First-principles data

Compound; Symmetry; System; Method; Remark; Result
4H-SiC; P63mc; P on Si's site next to a vacancy of C, on the quasi-cubic site of C and the quasi-cubic site of Si, net spin 1 μB at charge +2 and 0 μB at charge +1, in a metastable form at charge +1; hybrid DFT (HSE06); -; "mass-weighted displacement ΔQ between charge states +2 and +1 1.21 amu^½ Å; largest atom displacement on changing charge state, +2/+1 0.11 Å"
monoclinic HfO₂; P2₁/c; Y substituting for Hf neighboring interstitial H, net spin moment: 1 μB for charge +1, 0 μB for charge 0; DD-r2SCAN; -; "mass-weighted displacement ΔQ between charge states +1 and 0 3.55 amu^½ Å; largest atom displacement on changing charge state, +1/0 0.18 Å"
alpha-Al₂O₃; -; N substituting for O neighboring an O vacancy, net spin moment: 0 μB for charge +1, 1 μB for charge 0; DFT (r2SCAN); -; "mass-weighted displacement ΔQ between charge states +1 and 0 1.86 amu^½ Å; largest atom displacement on changing charge state, +1/0 0.20 Å"
AlN; -; Pt substituting for Al, net spin moment: 1 μB for charge -2, 0 μB for charge -3; HISS; -; "mass-weighted displacement ΔQ between charge states -2 and -3 6.06 amu^½ Å; largest atom displacement on changing charge state, -2/-3 0.40 Å"
α-quartz SiO₂; P3₂21; O vacancy neighboring interstitial H, net spin moment: 0 μB for charge +3, 1 μB for charge +2; HISS; "one charge is never the lowest (negative U); the pair isn't bound at some charges; an unsure charge correction"; "mass-weighted displacement ΔQ between charge states +3 and +2 4.70 amu^½ Å; largest atom displacement on changing charge state, +3/+2 0.51 Å"
diamond cubic Si; Fd-3m; Zn on Si's site next to interstitial Co, net spin 0 μB at charge +1 and 1 μB at charge 0; hybrid DFT (HSE06); "may be a broken-symmetry spin state; the spin is unsure"; "mass-weighted displacement ΔQ between charge states +1 and 0 1.47 amu^½ Å; largest atom displacement on changing charge state, +1/0 0.11 Å"
GaN; -; P substituting for N neighboring a N vacancy, overall spin moment 0 μB when the defect charge is +1, 1 μB when it is 0, metastable arrangement when it is +1; DFT (r2SCAN); -; "mass-weighted displacement ΔQ between charge states +1 and 0 2.98 amu^½ Å; largest atom displacement on changing charge state, +1/0 0.19 Å"
rhombohedral LaAlO₃; -; Mg substituting for Al, net spin moment: 1 μB for charge 0, 0 μB for charge -1; DD-r2SCAN; -; "mass-weighted displacement ΔQ between charge states 0 and -1 2.66 amu^½ Å; largest atom displacement on changing charge state, 0/-1 0.18 Å"
C; Fd-3m; N on C's site next to a vacancy of C, net spin 0 μB at charge +1 and 1 μB at charge 0; DD-r2SCAN; may be a broken-symmetry spin state; "mass-weighted displacement ΔQ between charge states +1 and 0 0.34 amu^½ Å; largest atom displacement on changing charge state, +1/0 0.04 Å"
h-BN; P63/mmc; Mg on B's site, net spin 2 μB at charge +1 and 1 μB at charge 0; DD-r2SCAN; it has rearranged away from the named sites; "mass-weighted displacement ΔQ between charge states +1 and 0 1.31 amu^½ Å; largest atom displacement on changing charge state, +1/0 0.13 Å"